1. ScHf3N4 (Pm-3m): r2SCAN interband ε_2 at 3 eV 0.50, interband ε_2 at 5 eV 3.2